* InGaZnO₄ quenched into the amorphous state at 270 K ps⁻¹, Ga atom (bonded to 4 O at 1.81 to 1.87 Å), defect-free, melt-quenched sample 1: r²SCAN (remark: such values missed their lab check; a learned potential made the glass) C_Q(⁷¹Ga) -7.9 MHz, quadrupolar asymmetry 0.39
* Ga-Zn-O in the amorphous phase (Ga:Zn at. ratio 5:1), Ga atom (bonded to 4 O; 3.49 Å from the defect) at interstitial H (charge +1; as a hydroxyl; nearest metals Zn at 2.4 Å, Ga at 2.6 Å, Ga at 2.6 Å, Zn at 2.8 Å and Zn at 2.8 Å): HSE06 on r²SCAN geometries (remark: such values missed their lab check; a learned potential made the glass) C_Q(⁷¹Ga) 7.8 MHz